| Compound | System | Method | Remark | ¹⁷O quadrupolar coupling constant C_Q [MHz] |
|---|---|---|---|---|
| underdense amorphous InGaZnO4 of density 5.53 g/cm³ | O atom (bonded to 2 In and 1 Ga; 2.84 Å from the defect) at interstitial H (charge +1; as a hydroxyl; nearest metals Ga at 2.4 Å, Ga at 2.6 Å, Zn at 2.6 Å, Zn at 2.9 Å and Ga at 3.0 Å) | HSE06 on r2SCAN geometries | such values missed their lab check; a learned potential made the glass | 4.59 |